{"formula": "lanthana", "sg": "P6/mmm", "case": "neutral lanthanum vacancy, under +2% of biaxial strain in the (0001) plane, 30-atom cell, La-rich", "xc": "GGA-PBEsol", "defect formation energy [eV]": 10.5}
{"formula": "PtHg4", "sg": "Im-3m", "case": "neutral platinum vacancy, 25-atom cell, Hg-rich", "xc": "PET-OMat-S (machine-learned potential)", "defect formation energy [eV]": 0.7}
{"formula": "Zn4S3Se", "sg": "P3m1", "case": "neutral S vacancy (site 1 of 3), 32-atom cell, from the pure elements", "xc": "r²SCAN", "defect formation energy [eV]": 4.3}
{"formula": "HfSi5N8", "sg": "I-4", "case": "neutral N interstitial, 28-atom cell, from the pure elements", "xc": "r²SCAN", "remark": "doubtful: it includes the strain energy of another functional's geometry", "defect formation energy [eV]": 2.7}
{"formula": "TaMoC2", "sg": "P-6m2", "case": "neutral molybdenum vacancy, 36-atom cell, from the pure elements", "xc": "r²SCAN", "defect formation energy [eV]": 5.7}
{"formula": "Ge3Si11", "sg": "Cm", "case": "neutral Ge vacancy (site 2 of 3), 56-atom cell, Ge-rich", "xc": "PW91", "remark": "doubtful: it includes the strain energy of another functional's geometry", "defect formation energy [eV]": 3.1}
{"formula": "H2Al2SO3", "case": "neutral aluminum vacancy (4-fold site) in a sheet, 32-atom cell, from the pure elements", "xc": "GGA-PBEsol", "defect formation energy [eV]": 6.4}
{"formula": "TiVCo2Si2", "sg": "Pmn2_1", "case": "neutral titanium-on-vanadium antisite, 24-atom cell, from the pure elements", "xc": "optB86b-vdW", "remark": "doubtful: it includes the strain energy of another functional's geometry", "defect formation energy [eV]": -0.7}
{"formula": "ordered In0.75Ga0.25N", "sg": "R3m", "case": "neutral nitrogen vacancy (site 1 of 4), 32-atom cell, from the pure elements", "xc": "r²SCAN+D3(BJ)", "defect formation energy [eV]": 1.8}
{"formula": "MgZn2Te3", "sg": "P3m1", "case": "neutral zinc vacancy (site 1 of 2), 24-atom cell, from the pure elements", "xc": "PBE+D4", "remark": "doubtful: it includes the strain energy of another functional's geometry", "defect formation energy [eV]": 2.3}
{"formula": "B2NP", "sg": "P3m1", "case": "neutral phosphorus vacancy, 36-atom cell, from the pure elements", "xc": "GGA-PBE", "remark": "doubtful: it includes the strain energy of another functional's geometry", "defect formation energy [eV]": 2.7}
{"formula": "SrMgSe2", "sg": "R-3m", "case": "neutral selenium vacancy, under -1.5% of biaxial strain in the (0001) plane ({111} on the underlying cubic axes), 28-atom cell, from the pure elements", "xc": "PET-OMat-S (machine-learned potential)", "defect formation energy [eV]": 4.3}